Task: estimate the PET-OMAD-S (machine-learned potential) result for Pb2Be2AsP3 (space group R3m) (remark: doubtful: the cell and its end members may not have kept one structure).
Answer: excess enthalpy over a mechanical mixture of R3m BePbAs2 and R3m BePbP2 9.168 meV per atom